DFT results

Within r2SCAN, tetragonal MgV4Ir5 in P4/mmm, tetragonal is found to have a total magnetic moment per atom of 0.17 μ_B/atom.
Within r²SCAN+rVV10 shifted to the HSE06 gap, monoclinic CsRbInCl3 in C2/m, monoclinic is found to have a computed onset–gap separation (E_onset − E_gap) of 0.61 eV, a photon energy at which the direct absorption coefficient reaches 10 μm⁻¹ of 3.00 eV, a direct absorption coefficient at 589 nm of 0.00 per μm and an ideal solar cell efficiency for a 0.5 μm thick absorber with direct absorption only of 7.0 %.
alpha-rubidium oxalate was studied in r2SCAN, where its dE_g/dP equals -43.3 meV/GPa, its computed hydrostatic deformation potential of the gap (dE_g/dlnV) equals 1.12 eV, its computed change in the smallest direct energy gap per unit volumetric strain equals 0.74 eV and its modulus of hydrostatic compression equals 25.9 GPa.
Within r2SCAN, cubic Lu6Mn23 in Fm-3m, cubic is found to have a bulk modulus B of 72 GPa.
Within r2SCAN, hexagonal TiPdGe in P-62m, hexagonal is found to have a germanium 4p occupation number per atom of 3.2 and a centre of gravity of the occupied Ge 4p states with respect to the Fermi energy of -3.50 eV.
Within r2SCAN, tetragonal SrCo2Al9 in I41/amd, tetragonal is found to have an unscreened plasma energy of the conduction electrons of 2.28 eV, a minimum unscreened plasma energy over polarizations of 1.68 eV, a lowest volume plasmon energy E_p of 15.69 eV, a solar absorptivity of the opaque material of 40 %, a visible light transmission (VLT) through a 10 nm film of 17 % and a hyperbolic bandwidth of 0.00 eV.
Within r2SCAN, orthorhombic CuMgRhO4 in Imma, orthorhombic is found to have a net magnetization of 0.31 T and a DOS spin polarization at E_F of -100 %.
Within r²SCAN+rVV10 shifted to the HSE06 gap, rhombohedral CaSn(H2PO2)6 in R-3, rhombohedral is found to have an ordinary index n_o at 589 nm (E ⊥ c) of 1.61 and a refractive index along the c axis at 589 nm of 1.65.
Within r2SCAN, tetragonal Zr5Zn2Sb in I4/mcm, tetragonal is found to have a N(E_F) with SOC of 0.69 per eV per atom.
cubic rhodium monohydride in Fm-3m, cubic was studied in r2SCAN, where its unscreened plasma energy of the conduction electrons equals 7.19 eV, its lowest volume plasmon energy E_p equals 16.87 eV, its Q_LSP (−ε′/ε″) at 633 nm equals 0.65, its solar absorptivity of the opaque material equals 30 %, its visible light transmission (VLT) through a 10 nm film equals 28 % and its mean imaginary part of the interband dielectric function from 800 to 2500 nm equals 29.
rhombohedral CsTbS2 in R-3m, rhombohedral was studied in r²SCAN+rVV10, where its average volume of cesium atoms by Bader partitioning equals 35.0 Å^3, its average volume of terbium atoms by Bader partitioning equals 16.4 Å^3 and its average volume of sulfur atoms by Bader partitioning equals 32.0 Å^3.
orthorhombic Ta3WB4 in Amm2, orthorhombic was studied in r2SCAN, where its bulk modulus B equals 315 GPa.
Within r²SCAN+rVV10 shifted to the HSE06 gap, RbNaZnTe2 in C2/c is found to have a computed onset–gap separation (E_onset − E_gap) of 0.07 eV, a photon energy at which the direct absorption coefficient reaches 10 μm⁻¹ of 3.34 eV, a direct absorption coefficient at 589 nm of 0.00 per μm and an ideal solar cell efficiency for a 0.5 μm thick absorber with direct absorption only of 7.0 %.
KBeF3 in P212121 was studied in HSE06, where its computed lowest direct bandgap equals 9.43 eV and its computed band gap with SOC equals 9.40 eV.
Within r2SCAN, Cu5SnO4(BO3)2 in P21/c is found to have a m_e* at 5° from c of 1.1 mₑ, a CB effective mass m_e* at 5° from the a* direction of 2.8 mₑ and an electron effective mass m_e* along the b direction of 3.6 mₑ.
orthorhombic FePd8Zn2 in Immm, orthorhombic was studied in r2SCAN, where its density of states at the Fermi level equals 0.52 per eV per atom.